DFT results

crystal & symmetry & theory & absorption cross section per unit volume of a small sphere in water from 400 to 700 nm [μm²/μm³] & absorption cross section per unit volume of a small sphere in water from 700 to 1350 nm [μm²/μm³] \\
\hline
GaNi$_8$La$_3$ & R3m & DFT (r2SCAN) & 12 & 4.2 \\
Pd$_4$Rh$_2$W & C2/m & DFT (r2SCAN) & 8.1 & 2.7 \\